At the r2SCAN level, S on the As site (SAs) (site 3 of 4) in Ga6Al2As7Sb (#25) (on 1 of 14 sublattice sites) shows a ΔE_sub of 0.54 eV.